Computed values

Formula; Symmetry; Functional; Formation energy [eV/atom]
Cs2PtBi2; Cmcm; r2SCAN; -0.49